Simulation summary

We ran r2SCAN on GaCo₈Zr₃ in P3m1, #156 and found that its worst-axis resistivity scaling figure of merit ρ_0 × λ is 88.0 ×10⁻¹⁶ Ω m². We ran r2SCAN on Pt₅CaGe₂ in Immm, #71 and found that its worst-axis resistivity scaling figure of merit ρ_0 × λ is 28.9 ×10⁻¹⁶ Ω m². When RuNi₄Ti₅ in P4/mmm, #123 is calculated with r2SCAN, the worst-axis resistivity scaling figure of merit ρ_0 × λ is 13.3 ×10⁻¹⁶ Ω m². We ran r2SCAN on SnInBa₄ in C2/c, #15 and found that its worst-axis resistivity scaling figure of merit ρ_0 × λ is 193 ×10⁻¹⁶ Ω m². When Ni4Rh4Cu in I4/mmm is calculated with r2SCAN, the worst-axis resistivity scaling figure of merit ρ_0 × λ is 10.3 ×10⁻¹⁶ Ω m² and the current spin polarization is 46 %. We ran r2SCAN on Ca2Au4ZnAl3 in P-4m2 and found that its worst-axis resistivity scaling figure of merit ρ_0 × λ is 18.5 ×10⁻¹⁶ Ω m². We ran r2SCAN on LaNi4In in Cmmm and found that its worst-axis resistivity scaling figure of merit ρ_0 × λ is 18.7 ×10⁻¹⁶ Ω m². When Bi₆AuZr₁₀ in P-31m, #162 is calculated with r2SCAN, the worst-axis resistivity scaling figure of merit ρ_0 × λ is 37.9 ×10⁻¹⁶ Ω m². We ran r2SCAN on Nb₄GeB₂P in P-6m2, #187 and found that its worst-axis resistivity scaling figure of merit ρ_0 × λ is 26.6 ×10⁻¹⁶ Ω m². When Ga₃Y₁₀Si₃ in P-62m, #189 is calculated with r2SCAN, the worst-axis resistivity scaling figure of merit ρ_0 × λ is 126 ×10⁻¹⁶ Ω m² and the current spin polarization is -14 %. When Cu₆Y₂Ca in P6/mmm, #191 is calculated with r2SCAN, the worst-axis resistivity scaling figure of merit ρ_0 × λ is 13.6 ×10⁻¹⁶ Ω m². We ran r2SCAN on CuMnLaC in P4/nmm, #129 and found that its worst-axis resistivity scaling figure of merit ρ_0 × λ is 92.9 ×10⁻¹⁶ Ω m². When InZnMn₂ in P4/mmm, #123 is calculated with r2SCAN, the worst-axis resistivity scaling figure of merit ρ_0 × λ is 36.8 ×10⁻¹⁶ Ω m². When La4Rh3Pd in Pmm2 is calculated with r2SCAN, the worst-axis resistivity scaling figure of merit ρ_0 × λ is 22.5 ×10⁻¹⁶ Ω m². When AlTaZrC in P-3m1, #164 is calculated with r2SCAN, the worst-axis resistivity scaling figure of merit ρ_0 × λ is 41.7 ×10⁻¹⁶ Ω m². When Ag₅Pd₂La₄ in P2/m, #10 is calculated with r2SCAN, the worst-axis resistivity scaling figure of merit ρ_0 × λ is 26.5 ×10⁻¹⁶ Ω m². We ran r2SCAN on GaIn₅Zn in C2/c, #15 and found that its worst-axis resistivity scaling figure of merit ρ_0 × λ is 12.5 ×10⁻¹⁶ Ω m². When InHf in P4/mmm, #123 is calculated with r2SCAN, the worst-axis resistivity scaling figure of merit ρ_0 × λ is 15.7 ×10⁻¹⁶ Ω m². We ran r2SCAN on BiIn₂Pd₅ in I4/mmm, #139 and found that its worst-axis resistivity scaling figure of merit ρ_0 × λ is 18.4 ×10⁻¹⁶ Ω m². We ran r2SCAN on InPtTi₂ in P4/mmm, #123 and found that its worst-axis resistivity scaling figure of merit ρ_0 × λ is 20.6 ×10⁻¹⁶ Ω m². We ran r2SCAN on Sc2AgAu2 in P4/mbm and found that its worst-axis resistivity scaling figure of merit ρ_0 × λ is 16.7 ×10⁻¹⁶ Ω m². When ordered Ba₀.₅Ca₀.₅Sn in Cmcm, #63 is calculated with r2SCAN, the worst-axis resistivity scaling figure of merit ρ_0 × λ is 71.3 ×10⁻¹⁶ Ω m². When Ba4RhAg2 in C2/m is calculated with r2SCAN, the worst-axis resistivity scaling figure of merit ρ_0 × λ is 54.7 ×10⁻¹⁶ Ω m². When AuRhBa₂ in P2₁/m, #11 is calculated with r2SCAN, the worst-axis resistivity scaling figure of merit ρ_0 × λ is 144 ×10⁻¹⁶ Ω m². When Al₃Au₃Ca in P2₁/m, #11 is calculated with r2SCAN, the worst-axis resistivity scaling figure of merit ρ_0 × λ is 22.7 ×10⁻¹⁶ Ω m². We ran r2SCAN on Zn₁₂Co₅La₂ in R-3m, #166 and found that its worst-axis resistivity scaling figure of merit ρ_0 × λ is 26.5 ×10⁻¹⁶ Ω m² and its current spin polarization is 74 %. When Co₅Fe₄ in I4/mmm, #139 is calculated with r2SCAN, the worst-axis resistivity scaling figure of merit ρ_0 × λ is 10.2 ×10⁻¹⁶ Ω m² and the current spin polarization is 74 %. We ran r2SCAN on Ca3Ni2Si4 in C2/m and found that its worst-axis resistivity scaling figure of merit ρ_0 × λ is 34.6 ×10⁻¹⁶ Ω m². We ran r2SCAN on AuCuZr in P-6m2, #187 and found that its worst-axis resistivity scaling figure of merit ρ_0 × λ is 13.7 ×10⁻¹⁶ Ω m². We ran r2SCAN on Al₁₆Pd₉La₂ in Immm, #71 and found that its worst-axis resistivity scaling figure of merit ρ_0 × λ is 48.6 ×10⁻¹⁶ Ω m². When TaLaSe₃ in C2/m, #12 is calculated with r2SCAN, the worst-axis resistivity scaling figure of merit ρ_0 × λ is 171 ×10⁻¹⁶ Ω m². When Mg5In2Ga in I4/mmm is calculated with r2SCAN, the worst-axis resistivity scaling figure of merit ρ_0 × λ is 12.4 ×10⁻¹⁶ Ω m².